Calculated properties

Crystal; Space group; Method; Energy difference ΔE with respect to the fluorite structure [meV per atom]
CaF2; P42/mnm; DFT-LDA; 105.2